Formula; Space group; Case; Functional; Result
trigonal Ra₃(AsO₄)₂; P3̄m1, No. 164; -; r²SCAN; "density 6.74 g/cm³; energy above competing phases 51 meV/atom; cohesive energy 4.93 eV/atom"
Ca6HfO8; Fm-3m; (311) surface; r²SCAN; surface energy 1.46 J/m²